Simulation summary

With G0W0@r2SCAN, we obtain for PbSb2O6-type CaSb2O6 [P-31m] an electron energy at the onset of rapid impact ionization from G0W0 of 12.7 eV, an onset energy of fast impact ionization for holes (G0W0) of 7.8 eV, a G_0W_0 lifetime τe at E − E_CBM = 15 eV of 3.78 fs and a calculated G0W0 quasiparticle gap used in the ionisation rate calculation of 5.63 eV. Measurements on it find a band gap of 3.6 eV (layered structure). Calculations on B2CaHfO6 [R-3, no. 148] with G0W0@r2SCAN yield an electron energy at the onset of rapid impact ionization from G0W0 of 10.7 eV, an onset energy of fast impact ionization for holes (G0W0) of 17.7 eV, a G_0W_0 lifetime τe at E − E_CBM = 15 eV of 2.16 fs and a calculated G0W0 quasiparticle gap used in the ionisation rate calculation of 8.28 eV.